Within DFT (r2SCAN), an indium-for-zinc substitution in zinc-blende SeZn [F-43m] (charge state +1) is found to have an off-center displacement of In of 0.00 Å.